r2SCAN + transition-state theory run on hydrogen interstitial (H_i) in amorphous In-Ti oxide with In:Ti = 5:1, mean of the samples (remark: a learned potential made the glass; the activation energy is too high, to judge by measurements on In-Ga-Zn oxides) finished: lg(D / cm² s⁻¹) at 100 °C, Fermi level at EC, with trapping at charge -1 = -18.2, lg(D / cm² s⁻¹) at 200 °C, Fermi level at EC, with trapping at charge -1 = -14.7, lg(D / cm² s⁻¹) at 300 °C, Fermi level at EC, with trapping at charge -1 = -12.3, lg(D / cm² s⁻¹) at 400 °C, Fermi level at EC, with trapping at charge -1 = -10.7
r2SCAN molecular dynamics run on H-terminated Si0.5Ge0.5(100)-(2×1) (one H per dimer atom), recoil ejection of H from the surface, highest-lying H (1 H-Ge bond to the surface) kicked 50° from the outward normal at a random open azimuth, 1.22 nm² in-plane cell, 0 K (remark: not checked against measurements) finished: est. post-escape outward K.E. of H (recoil energy 4.046 eV) = 0.03 eV, est. post-escape outward K.E. of H (recoil energy 4.269 eV) = 0.10 eV, est. post-escape outward K.E. of H (recoil energy 5.46 eV) = 0.49 eV, est. post-escape outward K.E. of H (recoil energy 7.371 eV) = 1.22 eV